First-principles data

formula & space group & system & functional & remark & result \\
\hline
4H-SiC & P63mc & Mg on Si's site next to vanadium (V, which isn't a vacancy) on Si's site, 4H polytype, charge 0, spin 1/2, on the hexagonal site of Si and the quasi-cubic site of Si, about C1 symmetry, nucleus: Si with 4 C at 1.86 to 1.89 Å, 1.86 Å from the atom with the most spin & HSE06 & the isotropic part lacks core polarization & smallest-magnitude principal value of the ²⁹Si hyperfine tensor 24.9 MHz; intermediate-magnitude principal value of the ²⁹Si hyperfine tensor 25.2 MHz; silicon-29 hyperfine interaction along the principal axis of strongest coupling 25.9 MHz \\
the gas-phase ligand exchange NbBr5 + SiH(CH3)3 → NbHBr4 + SiBr(CH3)3 & - & - & transition-state theory with Eckart tunneling on ωB97M-V//ωB97X-D3(BJ) & not checked against measurements & log10 of the reaction efficiency k/k$_{coll}$ at 100 °C in the high-pressure limit -10.5; log10 of the reaction efficiency k/k$_{coll}$ at 200 °C in the high-pressure limit -9.6; log10 of the reaction efficiency k/k$_{coll}$ at 300 °C in the high-pressure limit -8.9; log10 of the reaction efficiency k/k$_{coll}$ at 400 °C in the high-pressure limit -8.4 \\